When an O atom (bonded to 3 In at 2.05 to 2.18 Å) in amorphous InGaZnO4 of low density (5.24 g/cm³) (defect-free, quenched sample 3) is calculated with HSE06 on r²SCAN geometries (remark: such values missed their lab check; a learned potential made the glass), the ¹⁷O quadrupole coupling C_Q (eQV_zz/h) is 3.11 MHz.